Computed values

polar o-phase HfO₂ (Pca21, No. 29) with anion-site fractions of 1.56% N and 1.56% F, stress-free, Hf32O62NF cell, uniform polarization reversal through the tetragonal structure by r²SCAN+rVV10 -> cell volume per cation at the saddle point 33.17 Å³, calculated electronic band gap (at the transition state) 4.80 eV
wurtzite AlN with 16.7% Ca and 16.7% Zr on the cation sublattice, (0001) film at -1% biaxial strain, one quasi-random Al32Ca8Zr8N48 cell, uniform polarization reversal through the layered hexagonal structure by r²SCAN+rVV10 -> cell volume per cation at the saddle point 22.07 Å³, c/a at the transition state 1.454, calculated electronic band gap (at the transition state) 1.53 eV
polar orthorhombic (Pca21) ZrO2 with Lu on 6.25% of the cation sites and compensating vacancies on 1.56% of the O sites, clamped to the polar phase's (001) plane at -2% biaxial strain, in its own lowest orientation, one quasi-random Zr30Lu2O63 cell by r²SCAN+rVV10 -> V/N_cation 34.02 Å³, mean in-plane stress (tensile positive) -1.2 GPa
Pca2₁ HfO₂ with La on 6.25% and Ta on 6.25% of the cation sites, clamped to the polar phase's (001) plane at 0% biaxial strain, in its own lowest orientation, one quasi-random Hf28La2Ta2O64 cell by r²SCAN+rVV10 -> V/N_cation 33.76 Å³, mean in-plane stress (tensile positive) 0.0 GPa
polar orthorhombic (Pca21) HfO2 with La on 6.25% of the cation sites and Nb on 6.25% of the cation sites, (001) film at -2% biaxial strain, one quasi-random Hf28La2Nb2O64 cell, lowest unconstrained path found for polarization reversal in 32 formula units by r²SCAN+rVV10 -> cell volume per cation at the saddle point 33.04 Å³, calculated electronic band gap (at the transition state) 3.43 eV
GaN in the flat-layer P6_3/mmc-type hexagonal structure (planarity imposed), with Li on 12.5% and Si on 25% of cation sites, stress-free, one quasi-random Ga30Si12Li6N48 cell by r²SCAN+rVV10 -> V/N_cation 20.78 Å³, unit-cell c/a ratio 1.348
polar orthorhombic (Pca21) ZrO2 with Y on 3.12% of the cation sites and Cl on 1.56% of the anion sites, stress-free, one quasi-random Zr31YO63Cl cell by r²SCAN+rVV10 -> V/N_cation 34.35 Å³, avg. polar displacement of anions vs. ideal fluorite lattice sites 0.296 angstrom
cubic zinc-blende ZnO with 25% of the cations substituted by Li and 25% by Al, stress-free, one quasi-random Zn24Li12Al12O48 cell by r²SCAN+rVV10 -> V/N_cation 21.74 Å³
AlN in the flat-layer P6_3/mmc-type hexagonal structure (planarity imposed), with Sr on 12.5% and Si on 12.5% of cation sites, stress-free, one quasi-random Al36Sr6Si6N48 cell by r²SCAN+rVV10 -> V/N_cation 21.47 Å³, unit-cell c/a ratio 1.275
Pca2₁ HfO₂ with Y on 3.12% and V on 3.12% of the cation sites, stress-free, one quasi-random Hf30YVO64 cell by r²SCAN+rVV10 -> V/N_cation 33.28 Å³, avg. polar displacement of anions vs. ideal fluorite lattice sites 0.268 angstrom
wurtzite GaN with Mg on 37.5% of the cation sites and W on 12.5% of the cation sites, stress-free, one quasi-random Ga24Mg18W6N48 cell, lowest unconstrained path found for polarization reversal in 48 formula units by r²SCAN+rVV10 -> cell volume per cation at the saddle point 24.70 Å³, c/a at the transition state 1.572, calculated electronic band gap (at the transition state) 0.34 eV
Eu-doped polar orthorhombic ZrO₂ (Pca2₁) with Eu on 12.5% of cation sites and charge-compensating vacancies on 3.12% of O sites, stress-free, one quasi-random Zr28Eu4O62 cell by r²SCAN+rVV10 (remark: a more distorted form of the stress-free polar phase is lower) -> V/N_cation 35.02 Å³, avg. polar displacement of anions vs. ideal fluorite lattice sites 0.237 angstrom
wurtzite GaN doped with 16.7% In on the cation sites, (0001) film at -2% biaxial strain, one quasi-random Ga40In8N48 cell, lowest unconstrained path found for polarization reversal in 48 formula units by r²SCAN+rVV10 -> cell volume per cation at the saddle point 23.68 Å³, c/a at the transition state 1.714, calculated electronic band gap (at the transition state) 1.84 eV
HfO₂ (Pca2₁) doped with Ce at 12.5% of the cation sublattice, (111) film at 0% biaxial strain, one quasi-random Hf28Ce4O64 cell, uniform polarization reversal with oxygen crossing the cation planes, through Pbcm by r²SCAN+rVV10 -> cell volume per cation at the saddle point 33.56 Å³, calculated electronic band gap (at the transition state) 2.22 eV
wurtzite GaN with Zn on 16.7% of the cation sites and Ge on 16.7% of the cation sites, stress-free, one quasi-random Ga32Zn8Ge8N48 cell, uniform polarization reversal through the layered hexagonal structure by r²SCAN+rVV10 -> cell volume per cation at the saddle point 22.24 Å³, c/a at the transition state 1.421, calculated electronic band gap (at the transition state) 1.09 eV
polar orthorhombic (Pca21) ZrO2 with Sc on 3.12% of the cation sites and H on 1.56% of the anion sites, stress-free, one quasi-random Zr31ScO63H cell, uniform polarization reversal through the tetragonal structure by r²SCAN+rVV10 -> cell volume per cation at the saddle point 33.89 Å³, calculated electronic band gap (at the transition state) 4.54 eV